Simulation summary

Task: estimate the DFT (r2SCAN) result for a Zr substitutional on Hf in Hf2CSn MAX phase [P63/mmc] (6.25% Zr substitution) (remark: doubtful).
Answer: density of states within about 0.4 eV of the Fermi level 0.302 states/eV per atom

Q: What does DFT-PBEsol give for monoclinic IrPd2Ni5Si8 [Pm]?
A: The density of states within about 0.4 eV of the Fermi level is 0.306 states/eV per atom.

Q: What does revPBE give for a Ru substitutional on Fe in filled skutterudite SrFe4Sb12 (25% Ru substitution) (remark: doubtful)?
A: The density of states within about 0.4 eV of the Fermi level is 0.479 states/eV per atom and the spin polarisation near the Fermi level is -70.45 %.

Q: What does DFT (LDA) give for a neutral vacancy on the C sublattice (next to 3 Cr and 3 Mo) in trigonal NbMoCr2Al2C2 [P3m1] (32 atoms per supercell) (remark: doubtful: the average over energy may be far from the value at the Fermi level itself, and can even change the other way)?
A: The density of states within about 0.4 eV of the Fermi level is 0.612 states/eV per atom.

Q: What does vdW-DF-C09 give for a P substitutional on O in B1 cadmium monoxide (on 1 of 16 sublattice sites)?
A: The density of states within about 0.4 eV of the Fermi level is 0.170 states/eV per atom.

Task: estimate the DFT (r2SCAN) result for a neutral vacancy on the C sublattice (next to 4 Ta and 2 W) in orthorhombic TaWC2 [Pmm2] (32 atoms per supercell).
Answer: density of states within about 0.4 eV of the Fermi level 0.474 states/eV per atom

Q: What does DFT-PBE give for a Nb substitutional on Zr (next to 3 Ge and 4 Si) in monoclinic ordered ZrSi0.5Ge0.5 [P21/m] (6.25% Nb substitution)?
A: The density of states within about 0.4 eV of the Fermi level is 0.335 states/eV per atom.

Q: What does DFT (LDA) give for a neutral Si-on-Sn antisite in SnSi3CGe3 [Pmm2] (32-atom cell)?
A: The density of states within about 0.4 eV of the Fermi level is 0.138 states/eV per atom.

Q: What does DFT-PBEsol give for Mn2CoCuAl4 [Pmmm]?
A: The density of states within about 0.4 eV of the Fermi level is 0.525 states/eV per atom, the spin polarisation near the Fermi level is -23.34 % and the largest spin moment on one atom is 2.064 μB.

Q: What does LAK give for neutral C on the N site in rhombohedral Hf2Zr2C3N [R3m] (32 atoms per supercell)?
A: The density of states within about 0.4 eV of the Fermi level is 0.128 states/eV per atom.

Task: estimate the DFT-PBEsol result for orthorhombic Hf2Ni8As3P [Amm2].
Answer: density of states within about 0.4 eV of the Fermi level 0.686 states/eV per atom and energy of mixing from HfNi4As2 and HfNi4P2 in the P42/mnm structure 2.513 meV/atom

Q: What does PBE+D3(BJ) give for a neutral Sn vacancy in TiSnSe4 [P-3m1] (24-atom cell)?
A: The density of states within about 0.4 eV of the Fermi level is 0.330 states/eV per atom.